DFT results

* antimony adatom on titanium (0001): transition-state theory on r2SCAN+rVV10 with PBEsol's prefactor (remark: this method missed its lab check on barriers; only a scale, as the barrier is under 3 kT) hop frequency per pathway in the easiest direction at 250 °C 2.2e+11 s⁻¹, hop frequency per pathway in the easiest direction at 400 °C 3.5e+11 s⁻¹
* single Co adatom on monolayer h-BN under 3% of biaxial tension: transition-state theory on PBEsol with r2SCAN+rVV10's prefactor (remark: the same calculation in r2SCAN+rVV10 missed its lab check on barriers; a closer site of lower spin may have been missed) hop frequency per pathway in the easiest direction at 25 °C 3.3e+07 s⁻¹, hop frequency per pathway in the easiest direction at 100 °C 3.3e+08 s⁻¹, hop frequency per pathway in the easiest direction at 250 °C 4.7e+09 s⁻¹, hop frequency per pathway in the easiest direction at 400 °C 2e+10 s⁻¹
* hafnium adatom on aluminum (111): transition-state theory on RPBE with r2SCAN+rVV10's prefactor (remark: the same calculation in r2SCAN+rVV10 missed its lab check on barriers; only a scale, as the barrier is under 3 kT) hop frequency per pathway in the easiest direction at 25 °C 9.7e+10 s⁻¹, hop frequency per pathway in the easiest direction at 100 °C 1.6e+11 s⁻¹, hop frequency per pathway in the easiest direction at 250 °C 2.8e+11 s⁻¹, hop frequency per pathway in the easiest direction at 400 °C 3.9e+11 s⁻¹
* manganese adatom on tantalum (100): transition-state theory on RPBE with r2SCAN+rVV10's prefactor (remark: the same calculation in r2SCAN+rVV10 missed its lab check on barriers; functionals disagree on its spin) hop frequency per pathway in the easiest direction at 25 °C 2.2e-06 s⁻¹, hop frequency per pathway in the easiest direction at 100 °C 0.0098 s⁻¹, hop frequency per pathway in the easiest direction at 250 °C 140 s⁻¹, hop frequency per pathway in the easiest direction at 400 °C 28000 s⁻¹
* single Co adatom on Cu(111) with Sn in a quarter of its top layer: transition-state theory on PBEsol with r2SCAN+rVV10's prefactor (remark: not checked against measurements; the added element's arrangement is assumed) hop frequency per pathway in the easiest direction at 25 °C 53000 s⁻¹, hop frequency per pathway in the easiest direction at 100 °C 1.9e+06 s⁻¹, hop frequency per pathway in the easiest direction at 250 °C 1.1e+08 s⁻¹, hop frequency per pathway in the easiest direction at 400 °C 1.1e+09 s⁻¹
* isolated tantalum adatom on the (111) surface of platinum subjected to 1.5% tensile biaxial strain: transition-state theory on r2SCAN+rVV10 with PBEsol's prefactor (remark: not checked against measurements; the slab's magnetism may be an artefact) hop frequency per pathway in the easiest direction at 25 °C 2.4e+06 s⁻¹, hop frequency per pathway in the easiest direction at 100 °C 4.1e+07 s⁻¹, hop frequency per pathway in the easiest direction at 250 °C 1e+09 s⁻¹, hop frequency per pathway in the easiest direction at 400 °C 6.3e+09 s⁻¹
* single adatom of Ir on a one-layer-thick MoSe2 sheet: transition-state theory on r2SCAN+rVV10 (remark: this method missed its lab check on barriers) hop frequency per pathway in the easiest direction at 25 °C 1.1e-07 s⁻¹, hop frequency per pathway in the easiest direction at 100 °C 0.0011 s⁻¹, hop frequency per pathway in the easiest direction at 250 °C 39 s⁻¹, hop frequency per pathway in the easiest direction at 400 °C 13000 s⁻¹
* Ta/1T-HfS2 monolayer (single adatom): transition-state theory on HSE06//r2SCAN+rVV10 with r2SCAN+rVV10's prefactor (remark: the same calculation in r2SCAN+rVV10 missed its lab check on barriers) hop frequency per pathway in the easiest direction at 25 °C 1.4e-06 s⁻¹, hop frequency per pathway in the easiest direction at 100 °C 0.0072 s⁻¹, hop frequency per pathway in the easiest direction at 250 °C 120 s⁻¹, hop frequency per pathway in the easiest direction at 400 °C 27000 s⁻¹
* a single Co adatom on Mo(110) under 1.5% of biaxial tension: transition-state theory on RPBE with r2SCAN+rVV10's prefactor (remark: not checked against measurements; functionals disagree on its spin) hop frequency per pathway in the easiest direction at 25 °C 100000 s⁻¹, hop frequency per pathway in the easiest direction at 100 °C 3.2e+06 s⁻¹, hop frequency per pathway in the easiest direction at 250 °C 1.6e+08 s⁻¹, hop frequency per pathway in the easiest direction at 400 °C 1.4e+09 s⁻¹
* platinum adatom on rhodium (110): transition-state theory on r2SCAN+rVV10 with PBEsol's prefactor (remark: this method missed its lab check on barriers; the slab's magnetism may be an artefact) hop frequency per pathway in the easiest direction at 25 °C 0.18 s⁻¹, hop frequency per pathway in the easiest direction at 100 °C 70 s⁻¹, hop frequency per pathway in the easiest direction at 250 °C 64000 s⁻¹, hop frequency per pathway in the easiest direction at 400 °C 2.8e+06 s⁻¹
* lone In adatom on bare anatase TiO2(101): transition-state theory on HSE06//r2SCAN+rVV10 with r2SCAN+rVV10's prefactor (remark: the same calculation in r2SCAN+rVV10 missed its lab check on barriers; the program warned about an electronic state) hop frequency per pathway in the easiest direction at 25 °C 490000 s⁻¹, hop frequency per pathway in the easiest direction at 100 °C 1e+07 s⁻¹, hop frequency per pathway in the easiest direction at 250 °C 3.3e+08 s⁻¹, hop frequency per pathway in the easiest direction at 400 °C 2.2e+09 s⁻¹
* a single Pd adatom on Ag(100): transition-state theory on PBEsol with r2SCAN+rVV10's prefactor (remark: the same calculation in r2SCAN+rVV10 missed its lab check on barriers) hop frequency per pathway in the easiest direction at 25 °C 0.0041 s⁻¹, hop frequency per pathway in the easiest direction at 100 °C 4.0 s⁻¹, hop frequency per pathway in the easiest direction at 250 °C 10000 s⁻¹, hop frequency per pathway in the easiest direction at 400 °C 790000 s⁻¹
* zinc adatom on hafnium (0001): transition-state theory on RPBE with PBEsol's prefactor (remark: the same calculation in r2SCAN+rVV10 missed its lab check on barriers; the slab's magnetism may be an artefact) hop frequency per pathway in the easiest direction at 25 °C 6.4e+09 s⁻¹, hop frequency per pathway in the easiest direction at 100 °C 2.1e+10 s⁻¹, hop frequency per pathway in the easiest direction at 250 °C 7.9e+10 s⁻¹
* individual Ta atom on the (110) surface of V: transition-state theory on PBEsol (remark: the same calculation in r2SCAN+rVV10 missed its lab check on barriers) hop frequency per pathway in the easiest direction at 25 °C 4.8e+08 s⁻¹, hop frequency per pathway in the easiest direction at 100 °C 2.3e+09 s⁻¹, hop frequency per pathway in the easiest direction at 250 °C 1.4e+10 s⁻¹, hop frequency per pathway in the easiest direction at 400 °C 3.7e+10 s⁻¹
* a single Ag adatom on Ir(111) under 3% of biaxial compression: transition-state theory on PBEsol with r2SCAN+rVV10's prefactor (remark: not checked against measurements) hop frequency per pathway in the easiest direction at 25 °C 2.6e+10 s⁻¹, hop frequency per pathway in the easiest direction at 100 °C 5.7e+10 s⁻¹
* a single In adatom on Pd(100): transition-state theory on RPBE with PBEsol's prefactor (remark: the same calculation in r2SCAN+rVV10 missed its lab check on barriers; the slab's magnetism may be an artefact) hop frequency per pathway in the easiest direction at 25 °C 19000 s⁻¹, hop frequency per pathway in the easiest direction at 100 °C 890000 s⁻¹, hop frequency per pathway in the easiest direction at 250 °C 7e+07 s⁻¹, hop frequency per pathway in the easiest direction at 400 °C 7.9e+08 s⁻¹
* iridium adatom on osmium (0001): transition-state theory on RPBE with r2SCAN+rVV10's prefactor (remark: the same calculation in r2SCAN+rVV10 missed its lab check on barriers) hop frequency per pathway in the easiest direction at 25 °C 47 s⁻¹, hop frequency per pathway in the easiest direction at 100 °C 7000 s⁻¹, hop frequency per pathway in the easiest direction at 250 °C 2.1e+06 s⁻¹, hop frequency per pathway in the easiest direction at 400 °C 4.9e+07 s⁻¹
* carbon adatom on gold (100): transition-state theory on RPBE with r2SCAN+rVV10's prefactor (remark: the same calculation in r2SCAN+rVV10 missed its lab check on barriers) hop frequency per pathway in the easiest direction at 25 °C 86000 s⁻¹, hop frequency per pathway in the easiest direction at 100 °C 3.1e+06 s⁻¹, hop frequency per pathway in the easiest direction at 250 °C 1.8e+08 s⁻¹, hop frequency per pathway in the easiest direction at 400 °C 1.8e+09 s⁻¹
* one Zn adatom on 4H-polytype SiC(0001) with every top Si capped by one H: transition-state theory on rev-vdW-DF2 (remark: the same calculation in r2SCAN+rVV10 missed its lab check on barriers; a barrier under about 0.01 eV isn't resolved; the prefactor is assumed, and may be tenfold off; only a scale, as the barrier is under 3 kT) hop frequency per pathway in the easiest direction at 25 °C 6e+12 s⁻¹, hop frequency per pathway in the easiest direction at 100 °C 7.5e+12 s⁻¹, hop frequency per pathway in the easiest direction at 250 °C 1.1e+13 s⁻¹, hop frequency per pathway in the easiest direction at 400 °C 1.4e+13 s⁻¹
* single P atom adsorbed on clean orthorhombic NiSi(010) (Pnma axes, b shortest): transition-state theory on RPBE with r2SCAN+rVV10's prefactor (remark: the same calculation in r2SCAN+rVV10 missed its lab check on barriers; probably depends on the cell's size; the thin slab distorts; the surface is metastable, as it has a lower form) hop frequency per pathway in the easiest direction at 25 °C 3.3 s⁻¹, hop frequency per pathway in the easiest direction at 100 °C 980 s⁻¹, hop frequency per pathway in the easiest direction at 250 °C 650000 s⁻¹, hop frequency per pathway in the easiest direction at 400 °C 2.4e+07 s⁻¹
* isolated Mn atom adsorbed on the bare (10-10) facet of wurtzite ZnO: transition-state theory on rev-vdW-DF2 with r2SCAN+rVV10's prefactor (remark: the same calculation in r2SCAN+rVV10 missed its lab check on barriers; the adatom is metastable, as it's lower once it enters or rearranges the surface) hop frequency per pathway in the easiest direction at 25 °C 1.5e+08 s⁻¹, hop frequency per pathway in the easiest direction at 100 °C 1.1e+09 s⁻¹, hop frequency per pathway in the easiest direction at 250 °C 1.2e+10 s⁻¹, hop frequency per pathway in the easiest direction at 400 °C 4.3e+10 s⁻¹
* rhenium adatom on tungsten (100): transition-state theory on r2SCAN+rVV10 (remark: this method missed its lab check on barriers; the slab's magnetism may be an artefact) hop frequency per pathway in the easiest direction at 25 °C 1.1e-28 s⁻¹, hop frequency per pathway in the easiest direction at 100 °C 1.5e-20 s⁻¹, hop frequency per pathway in the easiest direction at 250 °C 2.7e-11 s⁻¹, hop frequency per pathway in the easiest direction at 400 °C 3.7e-06 s⁻¹
* B monomer on bare TaC(100): transition-state theory on r2SCAN+rVV10 (remark: this method missed its lab check on barriers) hop frequency per pathway in the easiest direction at 25 °C 3e+06 s⁻¹, hop frequency per pathway in the easiest direction at 100 °C 4.6e+07 s⁻¹, hop frequency per pathway in the easiest direction at 250 °C 1e+09 s⁻¹, hop frequency per pathway in the easiest direction at 400 °C 5.8e+09 s⁻¹
* a single Cr adatom on bare MgO(100): transition-state theory on rev-vdW-DF2 with r2SCAN+rVV10's prefactor (remark: the same calculation in r2SCAN+rVV10 missed its lab check on barriers) hop frequency per pathway in the easiest direction at 25 °C 5.3e+08 s⁻¹, hop frequency per pathway in the easiest direction at 100 °C 2.6e+09 s⁻¹, hop frequency per pathway in the easiest direction at 250 °C 1.6e+10 s⁻¹, hop frequency per pathway in the easiest direction at 400 °C 4.3e+10 s⁻¹